r2SCAN gives Ir2CoMgB (P4/mmm, no. 123) a formation energy of -0.2 eV per atom.
r2SCAN+SOC gives PtRh2Lu3 (P4/mmm, no. 123) a formation energy of -1.1 eV per atom.
r2SCAN gives Bi4Pt4Zr2Hf (Ama2, no. 40) a formation energy of -0.8 eV per atom.
PBEsol predicts that Ta2P (I4/mcm, no. 140) has a formation energy of -0.7 eV per atom.
TPSS predicts that BiSnTe3 (P2_1/m, no. 11) (remark: doubtful: it includes the strain energy of another functional's geometry) has a formation energy of -0.2 eV per atom.
PET-OMat-S (machine-learned potential) gives Sn2AgPdCa (I-4m2, no. 119) a formation energy of -0.4 eV per atom.
SevenNet-l3i5 (machine-learned potential) predicts that AgBa2B2O6 (C2/m, no. 12) has a formation energy of -2.3 eV per atom.
r2SCAN predicts that ZnCaSi (P-6m2, no. 187) has a formation energy of -0.5 eV per atom.